DFT results

When ScAlB2N4 (Pm) is calculated with RPA@r²SCAN (remark: doubtful: the cell and its end members may not have kept one structure), the energy of mixing from ScAl3N4 and ScB3N4 in the Pm structure is 124.1 meV/atom.